Calculated properties

TiSi$_2$ (Strukturbericht C54), (011) twin boundary, Al on Si site, boundary solute density of one atom per 1.13 nm², a, b and c assigned from shortest to longest axis
functional: RPBE
remark: not checked against measurements
segregation energy from a substitutional site in bulk TiSi2 (negative if bound) (most stable site): 0.00 eV